| formula | symmetry | theory | gap slope with pressure [meV/GPa] | calculated gap slope with log volume [eV] | calculated least direct gap slope with log volume [eV] | hydrostatic bulk modulus [GPa] | experimental value |
|---|---|---|---|---|---|---|---|
| MgAl2TeO6 | C2/c | DFT-r2SCAN | 26.2 | -2.80 | -2.42 | 107 | - |
| Rb2Zn(SeO4)2·6H2O | P21/c | DFT-r2SCAN | -16.4 | 0.43 | -0.76 | 26.0 | - |
| 10H-zinc(II) sulfide | - | DFT-r2SCAN | 58.8 | -4.61 | -4.61 | 78.5 | ZnS (phase not stated): pressure slope of the gap 57 meV/GPa (direct gap); ZnS (sphalerite, F-43m): bulk modulus 76.9 GPa |
| Ag4ZnF6 | P4/mnc | DFT-r2SCAN | -23.6 | 1.33 | 1.33 | 56.4 | - |